DFT results

| formula | case | theory | remark | initial-state contribution to the In 1s binding energy shift from the average over In atoms in the defect-free film [eV] | defect-induced initial-state shift in the In 1s binding energy of the same atom [eV] |
|---|---|---|---|---|---|
| melt-quenched amorphous InGaZnO4 (quench rate 3 K/ps) | In atom (with a share of the trapped electrons; neighbours O at 2.05, 2.20 and 2.29 Å; H at 1.79 Å; nearest metal In at 2.85 Å; 1.79 Å from the defect) at an O vacancy holding one H (charge -1; as H on metal; the missing O was bonded to 3 In; nearest metals In at 1.9 Å, In at 1.9 Å, In at 2.0 Å, Zn at 2.9 Å and Ga at 3.5 Å) | DFT-r2SCAN | not checked against measurements; a learned potential made the glass; metals trap two of the electrons, and in HSE06 such forms are almost never as stable as charge +1; includes a lasting rearrangement of the glass; without the cell's charged background, about 0.2 eV higher per unit of positive charge; with the core hole its sign may differ | 0.47 | 0.20 |